First-principles data

LDA run on rubidium magnesium antimonide (RbMgSb) in P4/nmm, No. 129, at p = 0.5 GPa finished: lowest optical phonon at the zone centre (negative if imaginary) = 64.66 cm⁻¹